Computed values

crystal, case, functional, remark, result
low-density amorphous structure of InGaZnO4 at 5.53 grams per cubic centimetre, "O atom (bonded to 1 In and 3 Zn at 1.91 to 2.14 Å), defect-free quenched configuration #1", LAK on r²SCAN geometries, "such values missed their lab check; a learned potential made the glass; the sign means little, as η is near 1", C_Q(¹⁷O) 2.34 MHz
amorphous In-Zn-O with In:Zn = 1:3, "O atom (bonded to 4 Zn; 3.55 Å from the defect) at an O vacancy (charge +2; the missing O was bonded to 2 In and 2 Zn; nearest metals In at 2.2 Å, Zn at 2.5 Å, Zn at 2.5 Å, In at 2.7 Å and In at 3.2 Å)", LAK on r²SCAN geometries, such values missed their lab check; a learned potential made the glass, C_Q(¹⁷O) 4.68 MHz
amorphous indium gallium zinc oxide with an atomic ratio of In:Ga:Zn = 1:1:2, "O atom (bonded to 1 In, 2 Ga and 1 Zn; 3.11 Å from the defect) at interstitial H (charge -1; as H on metal; nearest metals Zn at 1.7 Å, Zn at 1.7 Å, Ga at 2.5 Å, Zn at 3.0 Å and Ga at 3.2 Å)", HSE06 on r²SCAN geometries, such values missed their lab check; a learned potential made the glass; usually not the lowest form at this charge, C_Q(¹⁷O) 3.17 MHz
amorphous indium gallium zinc oxide with an atomic ratio of In:Ga:Zn = 2:1:2, "O atom (bonded to 3 In and 1 Zn at 1.95 to 2.64 Å), defect-free quenched configuration #4", LAK on r²SCAN geometries, such values missed their lab check; a learned potential made the glass, C_Q(¹⁷O) 2.47 MHz
amorphous indium gallium zinc oxide with an atomic ratio of In:Ga:Zn = 1:2:1, "O atom (bonded to 2 Ga and 1 Zn at 1.82 to 1.97 Å), defect-free quenched configuration #3", LAK on r²SCAN geometries, such values missed their lab check; a learned potential made the glass, C_Q(¹⁷O) 5.09 MHz
amorphous indium gallium zinc oxide with an atomic ratio of In:Ga:Zn = 1:3:2, "O atom (bonded to 1 In and 2 Zn; 3.90 Å from the defect) at interstitial H (charge +1; as a hydroxyl; nearest metals Zn at 2.5 Å, In at 2.7 Å, Zn at 2.8 Å, Ga at 3.0 Å and Zn at 3.0 Å)", HSE06 on r²SCAN geometries, such values missed their lab check; a learned potential made the glass, C_Q(¹⁷O) 5.59 MHz
amorphous indium gallium zinc oxide with an atomic ratio of In:Ga:Zn = 1:1:4, "O atom (neighbours Ga at 1.81 Å (which has 3 O), Zn at 1.99 Å (5 O), In at 2.12 Å (5 O); 2.75 Å from the defect) at an O vacancy holding two H (charge 0; as two H on metals; the missing O was bonded to 1 Ga and 2 Zn; nearest metals Zn at 1.8 Å, Zn at 1.9 Å, Ga at 2.4 Å, Zn at 3.3 Å and Ga at 3.3 Å)", LAK on r²SCAN geometries, such values missed their lab check; a learned potential made the glass, C_Q(¹⁷O) -3.01 MHz; electric-field-gradient (EFG) asymmetry η 0.89
amorphous indium gallium zinc oxide with an atomic ratio of In:Ga:Zn = 10:1:1, "O atom (bonded to 3 In and 1 Zn at 2.09 to 2.31 Å), defect-free quenched configuration #4", r²SCAN with semicore states, such values missed their lab check; a learned potential made the glass, C_Q(¹⁷O) 3.23 MHz
amorphous indium gallium zinc oxide with an atomic ratio of In:Ga:Zn = 2:2:1, "O atom (bonded to 3 In; 2.38 Å from the defect) at interstitial H (charge -1; as a hydroxyl; nearest metals Ga at 2.3 Å, In at 2.5 Å, In at 2.7 Å, In at 2.9 Å and Zn at 3.2 Å)", HSE06 on r²SCAN geometries, "such values missed their lab check; a learned potential made the glass; metals trap two of the electrons, and in HSE06 such forms are almost never as stable as charge +1", C_Q(¹⁷O) 6.17 MHz
amorphous indium gallium zinc oxide with an atomic ratio of In:Ga:Zn = 4:2:3, "O atom (bonded to 2 In and 1 Ga; 3.29 Å from the defect) at interstitial H (charge -1; as a hydroxyl; nearest metals Zn at 2.4 Å, Zn at 2.4 Å, Ga at 2.5 Å, Zn at 2.6 Å and Ga at 2.8 Å)", r2SCAN, "such values missed their lab check; a learned potential made the glass; it may ionize in a larger cell; metals trap two of the electrons, and in HSE06 such forms are almost never as stable as charge +1", C_Q(¹⁷O) 3.97 MHz; electric-field-gradient (EFG) asymmetry η 0.41
amorphous indium gallium zinc oxide with an atomic ratio of In:Ga:Zn = 2:1:1, "O atom (neighbours In at 2.05 Å (which has 5 O), In at 2.15 Å (5 O), Zn at 2.20 Å (4 O), In at 2.23 Å (6 O); 2.61 Å from the defect) at interstitial H (charge -1; as H on metal; nearest metals Zn at 1.7 Å, In at 1.9 Å, In at 2.6 Å, Zn at 2.7 Å and In at 3.0 Å)", LAK on r²SCAN geometries, such values missed their lab check; a learned potential made the glass; usually not the lowest form at this charge, C_Q(¹⁷O) 3.04 MHz; electric-field-gradient (EFG) asymmetry η 0.73
amorphous indium gallium zinc oxide with an atomic ratio of In:Ga:Zn = 3:1:2, "O atom (bonded to 4 In; 3.14 Å from the defect) at an O vacancy (charge +2; the missing O was bonded to 3 In and 1 Zn; nearest metals In at 2.4 Å, In at 2.5 Å, In at 2.6 Å, Zn at 2.8 Å and In at 3.5 Å)", LAK on r²SCAN geometries, such values missed their lab check; a learned potential made the glass, C_Q(¹⁷O) 1.80 MHz
amorphous indium gallium zinc oxide with an atomic ratio of In:Ga:Zn = 3:2:1, "O atom (bonded to 2 In and 2 Zn; 3.18 Å from the defect) at an O vacancy holding two H (charge +2; as one H on metal and a hydroxyl; the missing O was bonded to 2 In, 1 Ga and 1 Zn; nearest metals Ga at 1.9 Å, Zn at 2.4 Å, In at 2.7 Å, In at 3.0 Å and In at 3.7 Å)", r2SCAN, such values missed their lab check; a learned potential made the glass, C_Q(¹⁷O) 1.75 MHz; electric-field-gradient (EFG) asymmetry η 0.30
amorphous indium gallium zinc oxide with an atomic ratio of In:Ga:Zn = 5:1:3, "O atom (bonded to 3 In and 1 Zn; 3.23 Å from the defect) at an O vacancy (charge +2; the missing O was bonded to 3 In and 1 Zn; nearest metals Zn at 2.1 Å, In at 2.5 Å, In at 2.8 Å, In at 2.9 Å and Zn at 3.2 Å)", LAK on r²SCAN geometries, such values missed their lab check; a learned potential made the glass; includes a lasting rearrangement of the glass, C_Q(¹⁷O) -2.26 MHz
non-crystalline In2O3, "O atom (bonded to 4 In; 2.82 Å from the defect) at an O vacancy holding two H (charge 0; as two H on metals; the missing O was bonded to 4 In; nearest metals In at 2.0 Å, In at 2.2 Å, In at 2.3 Å, In at 2.6 Å and In at 3.7 Å)", HSE06 on r²SCAN geometries, such values missed their lab check; a learned potential made the glass, C_Q(¹⁷O) 2.04 MHz
amorphous In-Ga-O with In:Ga = 3:1, "O atom (bonded to 3 In and 1 Ga; 2.62 Å from the defect) at an O vacancy (charge 0; the missing O was bonded to 1 In and 2 Ga; nearest metals Ga at 2.0 Å, In at 2.0 Å, Ga at 2.7 Å, Ga at 3.2 Å and In at 3.5 Å)", LAK on r²SCAN geometries, such values missed their lab check; a learned potential made the glass, C_Q(¹⁷O) 2.98 MHz
amorphous indium gallium zinc oxide with an atomic ratio of In:Ga:Zn = 2:3:1, "O atom (bonded to 1 In, 1 Ga and 1 Zn; 3.63 Å from the defect) at interstitial H (charge +1; as a hydroxyl; nearest metals Ga at 2.6 Å, Zn at 2.6 Å, Ga at 2.6 Å, Ga at 2.9 Å and Ga at 3.3 Å)", HSE06 on r²SCAN geometries, such values missed their lab check; a learned potential made the glass, C_Q(¹⁷O) -5.31 MHz
amorphous In-Ga-Zn oxide (In:Ga:Zn = 3:1:1), "O atom (bonded to 2 In and 1 Zn; 2.55 Å from the defect) at interstitial H (charge -1; as H on metal; nearest metals Zn at 1.7 Å, In at 1.9 Å, Zn at 2.3 Å, In at 2.7 Å and In at 3.3 Å)", HSE06 on r²SCAN geometries, such values missed their lab check; a learned potential made the glass; usually not the lowest form at this charge; includes a lasting rearrangement of the glass, C_Q(¹⁷O) -3.17 MHz